Calculated properties

We ran DFT (r2SCAN) on orthorhombic MgLa3Al intermetallic in Cmcm, No. 63 and found that its lattice constant a is 5.553 Å, its lattice constant b is 19.85 Å, its lattice constant c is 5.558 Å, its density is 5.074 g/cm³, its mean distance to the nearest neighbour is 3.310 Å and its shortest distance between two atoms is 3.278 Å.
We ran hybrid DFT (HSE06) on In substituting for Sn (In_Sn) (site 2 of 2) in tetragonal mercury zinc tin antimonide HgZnSn2Sb4 in I-4, No. 82 (on 1 of 8 sublattice sites) and found that its substitution energy is 0.0 eV.
We ran DFT-PBEsol on monoclinic CaAuInGa intermetallic in C2/m, No. 12 and found that its volume is 21 Å³/atom.
We ran hybrid DFT (HSE06) on Li substituting for Cd (Li_Cd) in rhombohedral CdHgSeTe in R3m, No. 160 (Li doping level: 14.3%) and found that its computed widest gap near the Fermi level is 0.221 eV and its computed gap between filled and empty levels is 0.000 eV.
We ran hybrid DFT (HSE06) on O substituting for N (O_N) (site 4 of 5) in triclinic Hf8CN5 in P1, No. 1 (on 1 of 10 sublattice sites) and found that its substitution energy is -1.4 eV.
When the (110) facet of tetragonal Hf4PdCu intermetallic in P4/mmm, No. 123 (9.0 Å thick) is calculated with DFT (r2SCAN), the work function is 3.8 eV.
When the (10-10) facet of hexagonal Be2Ru intermetallic in P63/mmc, No. 194 (7.5 Å thick) is calculated with DFT (r2SCAN), the work function is 4.6 eV.
When orthorhombic gold silver germanide Au6Ag2Ge in Cmmm, No. 65 is calculated with hybrid DFT (HSE06), the density of states within about 0.2 eV of the Fermi level is 0.263 states/eV per atom.